DFT results

Q: What does PET-OMat-S (machine-learned potential) give for CuInZrSe3 in P21/m?
A: The Hill shear modulus is 18.61 GPa, the Young's modulus (Voigt–Reuss–Hill average) is 46.86 GPa, the ν_VRH is 0.259, the polycrystalline P-wave velocity is 3.188 km s⁻¹, the S-wave velocity of the polycrystalline material is 1.818 km s⁻¹ and the Debye temperature from elastic constants is 206.0 K.

Task: estimate the MACE-MPA-0 (machine-learned potential) result for La1 Mn2 P4 Rh2 Y1 in C222, orthorhombic.
Answer: Hill shear modulus 58.91 GPa, Young's modulus (Voigt–Reuss–Hill average) 150.3 GPa, ν_VRH 0.276, polycrystalline P-wave velocity 5.194 km s⁻¹, S-wave velocity of the polycrystalline material 2.891 km s⁻¹ and Debye temperature from elastic constants 382.6 K